Relaxed structures from a DFT study of these cases:
- interstitial Br in ZrN (Fm-3m); Br takes a site of N and pushes that atom out
- a neutral N vacancy in ZrN (Fm-3m)
- Br trapped at a vacancy of N in ZrN (Fm-3m)
- a neutral Zr vacancy in ZrN (Fm-3m)
- Br trapped at a vacancy of Zr in ZrN (Fm-3m)
- Br migration by the interstitial mechanism in ZrN (Fm-3m); at rest Br takes a site of N and pushes that atom out

They can include metastable forms, forms that only their symmetry keeps from distorting, and reference structures, such as a clean host or a free molecule. Many lattices were held, and may come from another functional. Learned potentials proposed many of the starting structures, and made any amorphous part.

A supercell (1 Br, 64 N and 64 Zr atoms), relaxed in r2SCAN:
129
Lattice="0 9.1772 9.1772 9.1772 0 9.1772 9.1772 9.1772 0" pbc="T T T"
Br 2.092 2.497 2.092
N 4.602 4.571 2.293
Zr 6.894 4.61 2.292
N 6.881 6.885 2.294
Zr 9.156 6.871 2.297
N 9.196 9.162 2.297
N 3.461 1.119 3.462
N 2.293 4.57 4.602
Zr 4.582 4.634 4.582
N 6.896 4.6 4.594
N 4.594 6.913 4.594
Zr 6.879 6.888 4.597
N 9.161 6.869 4.594
N 6.854 9.168 4.594
Zr 9.134 9.18 4.587
N 9.195 11.47 4.607
Zr 11.508 11.438 4.745
N 4.779 2.488 4.779
N 11.277 8.982 4.781
N 6.893 2.298 6.893
Zr 2.292 4.609 6.893
N 4.594 4.6 6.896
Zr 6.891 4.605 6.891
N 9.179 4.586 6.882
N 2.295 6.885 6.881
Zr 4.597 6.888 6.879
N 6.879 6.888 6.879
Zr 9.165 6.873 6.89
N 11.467 6.872 6.894
N 4.595 9.168 6.854
Zr 6.877 9.17 6.876
N 9.164 9.171 6.892
Zr 11.468 9.155 6.923
N 13.774 9.169 6.888
N 6.879 11.472 6.879
Zr 9.156 11.469 6.894
N 11.474 11.468 6.918
Zr 13.791 11.473 6.918
Zr 6.889 13.772 6.889
N 9.179 13.767 6.876
Zr 9.168 16.054 6.885
Zr 4.587 9.181 9.134
Zr 9.18 0.022 9.179
N 9.158 2.295 9.157
N 6.883 4.586 9.179
Zr 9.194 4.578 9.194
N 11.469 4.605 9.154
Zr 13.742 4.588 9.178
Zr 2.297 6.871 9.156
N 4.594 6.869 9.161
Zr 6.89 6.873 9.165
N 9.178 6.882 9.178
Zr 11.473 6.907 9.168
N 13.777 6.89 9.178
N 2.297 9.162 9.196
N 6.893 9.171 9.164
Zr 9.183 9.181 9.183
N 11.474 9.202 9.18
Zr 13.763 9.175 9.191
N 16.053 9.173 9.177
N 4.607 11.47 9.195
Zr 6.894 11.469 9.156
N 9.176 11.48 9.176
Zr 11.453 11.487 9.171
N 13.741 11.47 9.18
Zr 16.038 11.476 9.169
N 6.877 13.768 9.179
Zr 9.175 13.766 9.175
N 11.469 13.767 9.174
Zr 13.761 13.761 9.182
Zr 6.885 16.054 9.168
N 9.176 16.061 9.175
N 4.781 8.982 11.277
N 9.154 4.605 11.469
Zr 11.508 4.945 11.508
N 6.894 6.872 11.467
Zr 9.168 6.907 11.473
Zr 13.783 6.91 11.465
N 11.475 7.049 11.474
Zr 6.923 9.155 11.468
N 9.18 9.202 11.474
Zr 11.452 9.184 11.452
N 13.746 9.201 11.473
Zr 16.036 9.162 11.47
Zr 4.745 11.438 11.508
Zr 18.001 11.436 11.51
N 6.918 11.468 11.474
Zr 9.171 11.487 11.453
N 11.459 11.482 11.458
Zr 13.757 11.492 11.456
N 15.892 11.471 11.467
N 9.174 13.767 11.469
Zr 11.456 13.776 11.455
N 13.742 13.759 11.467
Zr 16.033 13.773 11.471
N 11.476 16.029 11.476
Zr 13.793 16.017 11.466
Zr 11.5 18.196 11.499
Zr 9.179 4.588 13.742
N 11.473 9.201 13.746
N 9.18 11.47 13.741
N 13.743 11.465 13.742
N 11.467 13.759 13.742
N 9.178 6.89 13.777
Zr 11.465 6.91 13.783
N 6.888 9.169 13.774
Zr 9.191 9.175 13.763
Zr 13.761 9.179 13.761
Zr 6.918 11.473 13.79
Zr 11.456 11.492 13.756
Zr 16.033 11.473 13.778
Zr 9.183 13.761 13.761
Zr 13.763 13.756 13.763
N 16.054 13.766 13.772
Zr 11.466 16.017 13.792
Zr 16.073 16.049 13.771
N 13.772 16.062 13.772
Zr 13.792 18.33 13.792
N 11.467 11.471 15.892
Zr 11.47 9.162 16.036
Zr 9.169 11.476 16.038
Zr 13.778 11.473 16.032
Zr 11.471 13.773 16.033
N 9.177 9.173 16.053
N 13.772 13.766 16.053
Zr 13.771 16.049 16.073
N 16.064 16.057 16.064
Zr 16.071 18.343 16.071
Zr 11.511 11.436 18.001

A supercell (1 Br, 63 N and 64 Zr atoms), relaxed in r2SCAN:
128
Lattice="0 9.1772 9.1772 9.1772 0 9.1772 9.1772 9.1772 0" pbc="T T T"
Zr 0.005 0.005 0.005
Zr 4.583 4.583 0.006
Br 2.294 2.294 2.294
N 4.593 4.593 2.293
Zr 6.891 4.607 2.292
Zr 4.607 6.891 2.292
N 6.882 6.882 2.294
Zr 9.158 6.874 2.297
Zr 6.874 9.158 2.297
N 9.171 9.172 2.296
Zr 4.583 0.005 4.583
N 4.593 2.292 4.593
Zr 6.891 2.291 4.607
Zr 0.005 4.583 4.584
N 2.292 4.594 4.593
Zr 4.583 4.583 4.583
N 6.89 4.591 4.591
Zr 2.291 6.891 4.608
N 4.59 6.89 4.591
Zr 6.884 6.884 4.597
N 9.173 6.879 4.592
Zr 11.469 6.867 4.605
N 6.879 9.173 4.592
Zr 9.182 9.182 4.583
N 11.471 9.17 4.596
Zr 6.866 11.469 4.605
N 9.17 11.471 4.596
Zr 11.475 11.476 4.864
Zr 4.607 2.292 6.891
N 6.882 2.294 6.883
Zr 9.158 2.296 6.875
Zr 2.291 4.607 6.891
N 4.591 4.591 6.891
Zr 6.884 4.597 6.885
N 9.173 4.591 6.88
Zr 11.469 4.605 6.867
N 2.294 6.882 6.883
Zr 4.596 6.884 6.884
N 6.882 6.882 6.883
Zr 9.17 6.88 6.881
N 11.471 6.882 6.883
Zr 2.296 9.158 6.875
N 4.591 9.173 6.88
Zr 6.88 9.17 6.881
N 9.174 9.174 6.884
Zr 11.473 9.16 6.899
N 13.769 9.174 6.886
Zr 4.605 11.469 6.867
N 6.882 11.471 6.883
Zr 9.16 11.473 6.899
N 9.173 13.769 6.886
N 11.472 11.472 6.991
Zr 6.874 2.296 9.158
N 9.171 2.295 9.172
N 6.879 4.591 9.174
Zr 9.182 4.582 9.182
N 11.471 4.595 9.17
Zr 2.296 6.874 9.158
N 4.591 6.879 9.174
Zr 6.88 6.88 9.17
N 9.174 6.883 9.174
Zr 11.473 6.899 9.161
N 13.769 6.886 9.174
N 2.295 9.171 9.172
Zr 4.583 9.182 9.182
N 6.883 9.174 9.174
Zr 9.18 9.18 9.18
N 11.473 9.185 9.186
Zr 13.763 9.178 9.179
N 16.052 9.175 9.175
N 4.595 11.471 9.17
Zr 6.898 11.473 9.161
N 9.185 11.474 9.186
Zr 11.467 11.467 9.163
N 13.757 11.471 9.186
N 6.886 13.769 9.174
Zr 9.178 13.763 9.179
N 11.471 13.757 9.186
Zr 13.763 13.763 9.18
N 9.174 16.052 9.175
Zr 6.866 4.605 11.47
N 9.17 4.595 11.471
Zr 11.475 4.864 11.476
Zr 4.605 6.866 11.47
N 6.882 6.883 11.472
Zr 9.16 6.898 11.473
N 11.473 6.99 11.473
N 4.595 9.17 11.472
Zr 6.899 9.16 11.473
N 9.185 9.185 11.474
Zr 11.467 9.163 11.467
N 13.757 9.185 11.472
Zr 4.864 11.476 11.476
N 6.99 11.473 11.473
Zr 9.162 11.467 11.468
N 11.471 11.471 11.472
Zr 13.779 11.475 11.476
N 15.951 11.47 11.47
Zr 18.078 11.467 11.467
N 9.185 13.757 11.472
Zr 11.475 13.779 11.475
N 13.757 13.757 11.469
N 11.469 15.951 11.47
Zr 11.466 18.079 11.467
N 9.174 6.886 13.769
N 6.886 9.174 13.769
Zr 9.178 9.178 13.764
N 11.471 9.185 13.757
Zr 13.763 9.179 13.764
N 9.185 11.471 13.757
Zr 11.475 11.475 13.78
N 13.757 11.469 13.757
Zr 9.179 13.764 13.764
N 11.468 13.756 13.757
Zr 13.762 13.762 13.763
N 16.059 13.768 13.769
N 13.768 16.059 13.769
Zr 16.062 16.062 13.773
N 11.47 11.47 15.952
N 9.174 9.174 16.052
N 13.768 13.768 16.059
Zr 16.062 13.772 16.062
Zr 13.772 16.062 16.062
N 16.059 16.059 16.06
Zr 18.345 16.058 16.058
Zr 16.058 18.345 16.059
Zr 11.466 11.466 18.079
Zr 16.058 16.058 18.346

A supercell (1 Br, 64 N and 63 Zr atoms), relaxed in r2SCAN:
128
Lattice="0 9.1772 9.1772 9.1772 0 9.1772 9.1772 9.1772 0" pbc="T T T"
Zr 2.277 0.016 2.278
N 2.294 2.299 2.294
Zr 2.295 4.589 2.295
N 4.594 4.591 2.289
N 6.887 6.888 2.287
N 9.177 9.25 2.579
N 9.175 6.882 4.548
Zr 4.588 0.005 4.588
N 4.589 2.292 4.589
N 2.288 4.591 4.595
Zr 4.587 4.586 4.588
N 6.889 4.592 4.584
N 4.589 6.891 4.589
Zr 6.894 6.886 4.58
Zr 11.458 6.886 4.586
N 6.881 9.177 4.581
N 11.473 9.177 4.578
Zr 6.884 11.472 4.595
N 9.177 11.479 4.588
Zr 11.469 11.47 4.593
Zr 9.176 13.768 4.593
Zr 9.18 9.181 4.684
Zr 6.9 0.015 6.901
N 6.88 2.3 6.881
Zr 9.177 2.265 6.914
N 4.583 4.592 6.89
Zr 6.88 4.584 6.881
N 9.174 4.576 6.884
Zr 11.471 4.591 6.882
N 2.286 6.887 6.889
Zr 4.579 6.886 6.894
N 6.882 6.874 6.883
Zr 9.182 6.863 6.886
N 11.474 6.877 6.881
Zr 13.769 6.883 6.896
N 9.175 9.145 6.927
N 4.58 9.177 6.882
Zr 6.874 9.173 6.875
Zr 11.478 9.167 6.874
N 13.776 9.179 6.881
Zr 9.176 11.434 6.887
Zr 4.594 11.472 6.885
N 6.882 11.469 6.883
N 11.471 11.466 6.88
Zr 13.759 11.473 6.885
Zr 6.899 13.765 6.9
N 9.176 13.761 6.863
Zr 11.455 13.764 6.899
Zr 9.178 16.164 7.001
Zr 6.912 2.265 9.178
Zr 11.434 2.262 9.176
N 9.177 2.446 9.177
N 6.883 4.576 9.175
Zr 9.178 4.644 9.179
N 11.473 4.569 9.177
N 4.548 6.882 9.175
Zr 6.885 6.863 9.182
N 9.174 6.889 9.175
Zr 11.465 6.862 9.174
N 13.807 6.881 9.179
N 6.925 9.145 9.176
Zr 9.177 9.142 9.178
N 11.425 9.147 9.182
N 2.575 9.25 9.177
Zr 4.683 9.181 9.181
Zr 13.669 9.179 9.172
N 15.776 9.248 9.177
N 9.178 11.332 9.178
Zr 6.885 11.434 9.176
Zr 11.471 11.439 9.174
N 4.587 11.479 9.178
N 13.764 11.475 9.177
Zr 9.174 13.537 9.178
Zr 4.593 13.768 9.177
N 6.863 13.761 9.176
N 11.487 13.762 9.179
Zr 13.758 13.764 9.178
N 9.179 15.504 9.174
Zr 7 16.164 9.178
Zr 11.357 16.159 9.178
Br 9.174 17.896 9.181
Zr 9.176 2.263 11.435
N 9.181 9.147 11.427
Zr 9.178 16.161 11.355
Zr 6.881 4.59 11.472
N 9.176 4.569 11.474
Zr 4.586 6.886 11.459
N 6.88 6.877 11.475
Zr 9.173 6.862 11.467
N 11.471 6.876 11.472
Zr 13.77 6.885 11.461
N 4.577 9.177 11.474
Zr 6.873 9.167 11.479
Zr 11.479 9.161 11.48
N 13.771 9.179 11.471
Zr 16.076 9.193 11.454
Zr 9.173 11.438 11.472
Zr 4.592 11.47 11.469
N 6.88 11.466 11.472
N 11.471 11.462 11.471
Zr 13.763 11.473 11.47
N 16.058 11.477 11.473
Zr 6.899 13.765 11.456
N 9.178 13.762 11.487
Zr 11.455 13.769 11.456
N 13.757 13.767 11.467
N 11.467 16.066 11.467
Zr 9.171 9.179 13.671
Zr 6.895 6.883 13.77
N 9.178 6.881 13.809
Zr 11.46 6.885 13.771
N 6.88 9.179 13.777
N 11.471 9.179 13.772
Zr 13.765 9.181 13.766
Zr 6.884 11.473 13.761
N 9.177 11.475 13.765
Zr 11.469 11.473 13.764
N 13.765 11.468 13.766
Zr 9.177 13.764 13.758
N 11.466 13.767 13.758
Zr 13.766 13.767 13.767
N 16.063 13.766 13.772
N 13.765 16.066 13.766
N 9.178 9.245 15.779
Zr 11.454 9.19 16.078
N 11.472 11.478 16.059
N 13.772 13.766 16.064
N 16.064 16.067 16.064

A supercell (1 Br, 64 N and 63 Zr atoms), relaxed in r2SCAN:
128
Lattice="0 9.1772 9.1772 9.1772 0 9.1772 9.1772 9.1772 0" pbc="T T T"
Zr 2.205 0.016 2.206
Zr 9.159 6.969 2.209
N 2.288 2.296 2.289
N 4.59 4.586 2.29
N 6.879 6.886 2.289
N 9.107 9.25 2.712
Zr 4.587 0.004 4.588
N 4.586 2.292 4.588
N 2.288 4.586 4.591
Zr 4.59 4.584 4.592
N 6.887 4.592 4.587
Zr 9.172 4.588 4.588
N 4.591 6.888 4.592
Zr 6.892 6.888 4.585
N 9.172 6.878 4.564
Zr 11.457 6.896 4.581
Zr 4.59 9.18 4.591
N 6.871 9.176 4.597
N 11.478 9.178 4.562
Zr 6.885 11.468 4.596
N 9.176 11.485 4.598
Zr 11.466 11.459 4.589
Zr 9.181 9.174 4.738
Zr 6.917 0.001 6.918
N 6.881 2.295 6.883
Zr 9.176 2.262 6.915
N 4.586 4.592 6.888
Zr 6.881 4.588 6.882
N 9.175 4.58 6.883
Zr 11.47 4.59 6.883
N 2.288 6.887 6.881
Zr 4.584 6.888 6.894
N 6.886 6.876 6.887
Zr 9.186 6.872 6.895
N 11.476 6.879 6.883
Zr 13.765 6.882 6.886
N 4.595 9.176 6.873
Zr 6.893 9.172 6.894
Zr 11.48 9.173 6.896
N 13.778 9.178 6.88
Zr 4.594 11.467 6.886
N 6.886 11.47 6.888
Zr 9.185 11.456 6.898
N 11.476 11.469 6.882
Zr 13.761 11.472 6.883
Zr 6.887 13.761 6.889
N 9.175 13.756 6.869
Zr 11.465 13.764 6.894
N 9.187 9.164 6.966
N 2.711 9.251 9.11
N 9.104 15.636 9.105
Zr 6.914 2.262 9.178
N 9.155 2.498 9.157
Zr 4.587 4.588 9.173
N 6.882 4.58 9.176
N 11.471 4.566 9.175
Zr 13.763 4.591 9.173
Zr 9.175 4.658 9.177
N 4.563 6.878 9.174
Zr 6.893 6.871 9.187
N 9.187 6.907 9.189
Zr 11.484 6.87 9.179
N 13.787 6.882 9.178
Zr 2.208 6.97 9.161
Zr 4.737 9.174 9.183
N 6.965 9.164 9.189
Zr 9.19 9.161 9.192
N 11.446 9.164 9.194
Zr 13.694 9.179 9.17
N 15.853 9.198 9.157
N 9.187 11.387 9.188
N 4.597 11.485 9.178
Zr 6.897 11.456 9.186
Zr 11.481 11.459 9.177
N 13.773 11.471 9.178
Zr 9.181 13.613 9.182
N 6.867 13.756 9.177
N 11.477 13.79 9.177
Br 9.434 18.086 9.436
N 9.193 9.164 11.448
Zr 16.097 9.184 11.435
Zr 18.346 11.431 11.429
Zr 6.882 4.59 11.471
N 9.174 4.566 11.473
Zr 11.467 4.584 11.468
Zr 4.579 6.896 11.458
N 6.881 6.88 11.477
Zr 9.177 6.87 11.485
N 11.473 6.878 11.475
Zr 13.769 6.888 11.467
N 4.561 9.178 11.479
Zr 6.895 9.173 11.482
Zr 11.482 9.17 11.484
N 13.781 9.18 11.47
Zr 4.587 11.459 11.467
N 6.881 11.469 11.477
Zr 9.176 11.459 11.482
N 11.474 11.468 11.475
Zr 13.767 11.471 11.472
N 16.056 11.475 11.476
Zr 6.892 13.764 11.466
N 9.176 13.789 11.479
Zr 11.457 13.778 11.458
N 13.759 13.769 11.464
N 11.455 16.077 11.457
Zr 9.169 9.178 13.695
Zr 9.172 4.591 13.764
Zr 6.884 6.882 13.766
N 9.177 6.882 13.789
Zr 11.465 6.888 13.77
N 6.878 9.178 13.78
N 11.469 9.18 13.782
Zr 6.881 11.472 13.762
N 9.177 11.471 13.774
Zr 11.47 11.471 13.769
N 13.765 11.466 13.766
N 11.463 13.769 13.76
Zr 13.767 13.766 13.768
N 16.062 13.764 13.767
N 13.76 16.066 13.761
N 9.155 9.199 15.855
Zr 11.433 9.185 16.098
N 11.474 11.475 16.057
N 13.766 13.764 16.063
N 16.057 16.058 16.058
Zr 18.347 16.103 16.1
Zr 11.428 11.431 18.346
Zr 16.099 16.103 18.348
